LaScSb (lanthanum scandium antimonide) in I4/mmm (pair: La Sc) was studied in PET-OMATPES, in a cluster expansion on structures that the potential relaxed and DFT didn't, where its antisite fraction at 1000 K from an MLIP-based cluster expansion equals 0.1 % and its chemical ordering energy from a cluster expansion fitted to a machine-learning potential equals 160 meV atom⁻¹.